DFT results

Within r²SCAN+rVV10, Yb-doped wurtzite AlN with Yb on 8.33% of cation sites (fully relaxed, single Al<sub>44</sub>Yb<sub>4</sub>N<sub>48</sub> SQS) is found to have a longitudinal sound speed along c at open circuit of 9.43 km/s. The etch step (*Ge)(*Si)SiF2 + HF(g) → (*Ge)SiF3 + *SiH (HF breaking the Si-Si back bond; once the site has reacted with 1 F2; Ge in place of one of the site's Si neighbours) on silicon (100) surface in the 2×1 reconstruction with one fluorine atom at each end of every dimer (periodic slab with a lateral area of 1.18 nm²) was studied in transition-state theory on RPBE//r²SCAN+rVV10 (remark: r2SCAN+rVV10 missed its lab check on barriers), where its log10 of the rate of crossing the barrier in s⁻¹ (from the gas at 1 Torr, per free site, 25 °C) equals -20.2, its log10 of the rate of crossing the barrier in s⁻¹ (from the gas at 1 Torr, per free site, 250 °C) equals -10.4 and its log10 of the rate of crossing the barrier in s⁻¹ (from the gas at 1 Torr, per free site, 600 °C) equals -5.0. Within r2SCAN, an In atom (with a share of the trapped electrons; neighbours O at 2.20, 2.24, 2.24, 2.32 and 2.39 Å; nearest metal Zn at 2.87 Å; 1.86 Å from the defect) at an O vacancy (charge 0; the missing O was bonded to 2 In, 1 Ga and 1 Zn; nearest metals Zn at 1.5 Å, In at 1.9 Å, Ga at 2.5 Å, In at 2.6 Å and Zn at 3.1 Å) in amorphous 2:1:2 indium-gallium-zinc oxide (remark: such values missed their lab check, which had only other elements; a learned potential made the glass) is found to have a quadrupole coupling C_Q of ¹¹⁵In of 139 MHz and a field-gradient asymmetry η of 0.44. 1/3[1-100](0001) slip in zinc monoxide (ZnO) [#186] (glide set, free-hole concentration of 2×10²⁰ cm⁻³) was studied in r2SCAN, where its slip vector length equals 1.868 Å. Within r2SCAN, an O atom (of a hydroxyl; neighbours In at 2.15 Å (which has 5 O), In at 2.19 Å (6 O); H at 0.972 Å; 0.97 Å from the defect) at interstitial H (charge +1; as a hydroxyl; nearest metals Zn at 2.6 Å, In at 2.6 Å, In at 2.7 Å, Ga at 3.4 Å and Ga at 3.4 Å) in InGaZnO<sub>4</sub> (amorphous, quench rate = 270 K/ps) (remark: such values missed their lab check; a learned potential made the glass) is found to have a quadrupole coupling C_Q of ¹⁷O of -6.23 MHz and a field-gradient asymmetry η of 0.41. A tungsten substitutional on titanium in anatase titanium(IV) oxide [#141] was studied in DD-RSH-CAM, where its emission width at 300 K (hole capture at charge +1) equals 0.75 eV. Within rev-vdW-DF2, an adlayer of CH3C on Al/Co-terminated CoAl(110) (0.91 nm² cell) is found to have a work function (4.4 per nm²) of 3.62 eV and a mean Bader charge per adsorbate (4.4 per nm²) of -0.73 e. polar orthorhombic (Pca2_1) HfO<sub>2</sub>, Si on 6.25% of cation sites, uncompensated O vacancies on 1.56% of O sites (fully relaxed, one Hf<sub>30</sub>Si<sub>2</sub>O<sub>63</sub> SQS, uniform switching through the tetragonal P4_2/nmc structure) was studied in r²SCAN+rVV10 (remark: not checked against measurements; the tetragonal structure is distorted), where its switching barrier equals 47.4 meV per formula unit, its energy of the reversed state relative to the start, with the dopants left in place equals 31.7 meV per formula unit and its spontaneous polarization (half the charge switched along c) equals 44.7 μC/cm².